First-principles data

PBE0 run on hexagonal CdS finished: calculated electronic band gap = 2.80 eV; vs experiment: band gap 2.4 eV (295 K)